When a Ga atom (bonded to 4 O and 1 H; to 4 O without the defect; 1.88 Å from the defect) at interstitial H (charge -1; as H on metal; nearest metals In at 1.7 Å, Ga at 1.9 Å, Ga at 2.9 Å, In at 3.4 Å and In at 3.5 Å) in non-crystalline InGaZnO₄ is calculated with LAK on r2SCAN geometries (remark: such values missed their lab check; a learned potential made the glass; usually not the lowest form at this charge), the ⁷¹Ga quadrupole coupling C_Q (eQV_zz/h) is 20.5 MHz.
When a Ga atom (bonded to 5 O; 3.57 Å from the defect) at interstitial H (charge -1; as a hydroxyl; nearest metals Ga at 2.5 Å, In at 2.6 Å, Ga at 2.7 Å, Ga at 3.0 Å and Ga at 3.1 Å) in amorphous In-Ga oxide (In:Ga = 1:5) is calculated with r²SCAN (remark: such values missed their lab check; a learned potential made the glass; metals trap two of the electrons, and in HSE06 such forms are almost never as stable as charge +1), the ⁷¹Ga quadrupole coupling C_Q (eQV_zz/h) is -17.6 MHz and the EFG tensor asymmetry is 0.33.
When a Ga atom (bonded to 4 O at 1.83 to 1.87 Å) in a-InGaZnO (In:Ga:Zn = 2:1:2) (melt-quench model no. 3, without defects) is calculated with HSE06 on r2SCAN geometries (remark: such values missed their lab check; a learned potential made the glass; the sign means little, as η is near 1), the ⁷¹Ga quadrupole coupling C_Q (eQV_zz/h) is -9.4 MHz.
When a Ga atom (bonded to 5 O at 1.83 to 2.15 Å) in a-GaZnO (Ga:Zn = 5:1) (melt-quench model no. 1, without defects) is calculated with HSE06 on r2SCAN geometries (remark: such values missed their lab check; a learned potential made the glass), the ⁷¹Ga quadrupole coupling C_Q (eQV_zz/h) is -20.0 MHz.
When a Ga atom (bonded to 4 O; to 5 O without the defect; 3.62 Å from the defect) at an O vacancy holding two H (charge +2; as one H on metal and a hydroxyl; the missing O was bonded to 1 In and 2 Ga; nearest metals Ga at 1.8 Å, Ga at 1.9 Å, In at 2.4 Å, Ga at 3.4 Å and In at 3.8 Å) in amorphous In-Ga oxide (In:Ga = 1:1) is calculated with r²SCAN (remark: such values missed their lab check; a learned potential made the glass), the ⁷¹Ga quadrupole coupling C_Q (eQV_zz/h) is 13.6 MHz and the EFG tensor asymmetry is 0.80.
When a Ga atom (bonded to 4 O; 3.79 Å from the defect) at an O vacancy holding one H (charge -1; as H on metal; the missing O was bonded to 3 In and 1 Ga; nearest metals Ga at 1.6 Å, In at 2.3 Å, In at 2.6 Å, In at 3.0 Å and In at 3.6 Å) in a-InGaO (In:Ga = 3:1) is calculated with LAK on r2SCAN geometries (remark: such values missed their lab check; a learned potential made the glass; it may ionize in a larger cell; metals trap two of the electrons, and in HSE06 such forms are almost never as stable as charge +1), the ⁷¹Ga quadrupole coupling C_Q (eQV_zz/h) is -10.1 MHz.
We ran HSE06 on r2SCAN geometries on a Ga atom (bonded to 4 O; 2.79 Å from the defect) at interstitial H (charge -1; as H on metal; nearest metals In at 1.8 Å, In at 2.0 Å, Ga at 2.8 Å, Zn at 3.3 Å and Zn at 3.4 Å) in a-InGaZnO (In:Ga:Zn = 4:2:3) (remark: such values missed their lab check; a learned potential made the glass; usually not the lowest form at this charge; includes a lasting rearrangement of the glass) and found that its ⁷¹Ga quadrupole coupling C_Q (eQV_zz/h) is -16.7 MHz.
We ran r²SCAN on a Ga atom (neighbours O at 1.77, 1.78 and 1.83 Å; nearest metal Ga at 2.90 Å; 2.96 Å from the defect) at an O vacancy (charge +2; the missing O was bonded to 1 In, 1 Ga and 2 Zn; nearest metals Zn at 2.4 Å, In at 2.5 Å, Zn at 2.7 Å, Zn at 2.9 Å and Ga at 3.0 Å) in a-InGaZnO (In:Ga:Zn = 1:1:2) (remark: such values missed their lab check; a learned potential made the glass; includes a lasting rearrangement of the glass) and found that its ⁷¹Ga quadrupole coupling C_Q (eQV_zz/h) is 61.9 MHz and its EFG tensor asymmetry is 0.28.
We ran LAK on r2SCAN geometries on a Ga atom (bonded to 5 O at 1.88 to 1.97 Å) in non-crystalline Ga₂O₃ (melt-quench model no. 2, without defects) (remark: such values missed their lab check; a learned potential made the glass) and found that its ⁷¹Ga quadrupole coupling C_Q (eQV_zz/h) is 20.9 MHz.
We ran LAK on r2SCAN geometries on a Ga atom (bonded to 4 O; 2.75 Å from the defect) at interstitial H (charge -1; as a hydroxyl; nearest metals Zn at 2.5 Å, Ga at 2.8 Å, In at 2.8 Å, In at 3.0 Å and In at 3.0 Å) in a-InGaZnO (In:Ga:Zn = 2:1:1) (remark: such values missed their lab check; a learned potential made the glass; it may ionize in a larger cell; metals trap two of the electrons, and in HSE06 such forms are almost never as stable as charge +1) and found that its ⁷¹Ga quadrupole coupling C_Q (eQV_zz/h) is -18.6 MHz.
We ran LAK on r2SCAN geometries on a Ga atom (bonded to 4 O; 3.40 Å from the defect) at interstitial H (charge +1; as a hydroxyl; nearest metals Zn at 2.5 Å, Zn at 2.5 Å, Zn at 2.5 Å, In at 2.6 Å and Zn at 3.1 Å) in a-InGaZnO (In:Ga:Zn = 1:3:6) (remark: such values missed their lab check; a learned potential made the glass) and found that its ⁷¹Ga quadrupole coupling C_Q (eQV_zz/h) is -16.2 MHz.
When a Ga atom (bonded to 4 O; 2.49 Å from the defect) at interstitial H (charge -1; as a hydroxyl; nearest metals Zn at 2.5 Å, Ga at 2.5 Å, In at 2.7 Å, Ga at 2.8 Å and Ga at 2.8 Å) in a-InGaZnO (In:Ga:Zn = 2:2:1) is calculated with HSE06 on r2SCAN geometries (remark: such values missed their lab check; a learned potential made the glass; metals trap two of the electrons, and in HSE06 such forms are almost never as stable as charge +1), the ⁷¹Ga quadrupole coupling C_Q (eQV_zz/h) is -12.7 MHz.
We ran HSE06 on r2SCAN geometries on a Ga atom (bonded to 4 O; 3.08 Å from the defect) at an O vacancy (charge +2; the missing O was bonded to 1 Ga and 3 Zn; nearest metals Zn at 2.2 Å, Zn at 2.4 Å, Ga at 2.4 Å, Zn at 2.6 Å and Ga at 3.1 Å) in a-InGaZnO (In:Ga:Zn = 1:1:4) (remark: such values missed their lab check; a learned potential made the glass) and found that its ⁷¹Ga quadrupole coupling C_Q (eQV_zz/h) is 32.7 MHz.
When a Ga atom (bonded to 4 O; 2.98 Å from the defect) at interstitial H (charge -1; as H on metal; nearest metals Zn at 1.7 Å, Zn at 1.7 Å, Ga at 2.8 Å, Ga at 3.0 Å and Ga at 3.4 Å) in a-InGaZnO (In:Ga:Zn = 1:3:2) is calculated with HSE06 on r2SCAN geometries (remark: such values missed their lab check; a learned potential made the glass; usually not the lowest form at this charge; the sign means little, as η is near 1), the ⁷¹Ga quadrupole coupling C_Q (eQV_zz/h) is 9.7 MHz.
We ran HSE06 on r2SCAN geometries on a Ga atom (bonded to 4 O; 3.45 Å from the defect) at interstitial H (charge +1; as a hydroxyl; nearest metals In at 2.4 Å, In at 2.5 Å, In at 2.6 Å, Ga at 3.1 Å and In at 3.1 Å) in a-InGaZnO (In:Ga:Zn = 3:1:1) (remark: such values missed their lab check; a learned potential made the glass) and found that its ⁷¹Ga quadrupole coupling C_Q (eQV_zz/h) is -13.2 MHz.
We ran LAK on r2SCAN geometries on a Ga atom (neighbours O at 1.89, 1.91, 1.92, 1.94 and 2.20 Å; nearest metal Ga at 3.00 Å; 2.07 Å from the defect) at an O vacancy (charge +2; the missing O was bonded to 1 In and 2 Ga; nearest metals Ga at 2.1 Å, Ga at 2.3 Å, Ga at 2.5 Å, In at 2.9 Å and Ga at 2.9 Å) in a-InGaZnO (In:Ga:Zn = 1:4:1) (remark: such values missed their lab check; a learned potential made the glass) and found that its ⁷¹Ga quadrupole coupling C_Q (eQV_zz/h) is 18.6 MHz and its EFG tensor asymmetry is 0.80.
We ran HSE06 on r2SCAN geometries on a Ga atom (bonded to 4 O; 3.32 Å from the defect) at interstitial H (charge -1; as H on metal; nearest metals Zn at 1.6 Å, Zn at 1.8 Å, Zn at 2.8 Å, Zn at 3.2 Å and Ga at 3.3 Å) in a-GaZnO (Ga:Zn = 1:2) (remark: such values missed their lab check; a learned potential made the glass; usually not the lowest form at this charge; includes a lasting rearrangement of the glass) and found that its ⁷¹Ga quadrupole coupling C_Q (eQV_zz/h) is 24.1 MHz.
We ran HSE06 on r2SCAN geometries on a Ga atom (bonded to 4 O; 3.33 Å from the defect) at interstitial H (charge -1; as a hydroxyl; nearest metals Zn at 2.5 Å, Zn at 2.6 Å, Zn at 2.7 Å, Zn at 3.0 Å and Zn at 3.0 Å) in amorphous Ga-Zn oxide (Ga:Zn = 1:5) (remark: such values missed their lab check; a learned potential made the glass; it may ionize in a larger cell; metals trap two of the electrons, and in HSE06 such forms are almost never as stable as charge +1) and found that its ⁷¹Ga quadrupole coupling C_Q (eQV_zz/h) is 14.1 MHz.
When a Ga atom (bonded to 4 O; 3.31 Å from the defect) at interstitial H (charge -1; as a hydroxyl; nearest metals Ga at 2.4 Å, In at 2.6 Å, Ga at 2.6 Å, In at 3.0 Å and Zn at 3.1 Å) in amorphous In-Ga-Zn oxide (In:Ga:Zn = 2:3:1) is calculated with HSE06 on r2SCAN geometries (remark: such values missed their lab check; a learned potential made the glass; metals trap two of the electrons, and in HSE06 such forms are almost never as stable as charge +1), the ⁷¹Ga quadrupole coupling C_Q (eQV_zz/h) is 18.0 MHz.
We ran HSE06 on r2SCAN geometries on a Ga atom (bonded to 4 O at 1.81 to 1.92 Å) in amorphous Ga-Zn oxide (Ga:Zn = 2:1) (defect-free, quenched sample 1) (remark: such values missed their lab check; a learned potential made the glass) and found that its ⁷¹Ga quadrupole coupling C_Q (eQV_zz/h) is 17.0 MHz.
We ran r²SCAN on a Ga atom (bonded to 4 O at 1.82 to 1.89 Å) in amorphous In-Ga-Zn oxide (In:Ga:Zn = 3:1:2) (defect-free, quenched sample 7) (remark: such values missed their lab check; a learned potential made the glass) and found that its ⁷¹Ga quadrupole coupling C_Q (eQV_zz/h) is 8.4 MHz and its EFG tensor asymmetry is 0.76.
We ran r²SCAN on a Ga atom (bonded to 4 O; 3.46 Å from the defect) at an O vacancy (charge +2; the missing O was bonded to 2 In and 1 Ga; nearest metals In at 2.0 Å, In at 2.4 Å, Ga at 2.6 Å, Ga at 3.0 Å and Ga at 3.4 Å) in a-InGaZnO (In:Ga:Zn = 3:2:1) (remark: such values missed their lab check; a learned potential made the glass) and found that its ⁷¹Ga quadrupole coupling C_Q (eQV_zz/h) is 9.5 MHz and its EFG tensor asymmetry is 0.66.